Computed values

When ZnCdSn2O6 (R3) is calculated with r²SCAN (remark: doubtful: it includes the strain energy of another functional's geometry), the formation energy referenced to the R3c phases of ZnSnO3 and CdSnO3 is 16.15 meV atom⁻¹.